| crystal | symmetry | system | theory | theoretical band gap [eV] |
|---|---|---|---|---|
| LaPdAuZn | R3m, no. 160 | constrained to the LaPdCuZn lattice | HSE06 | 0.00 |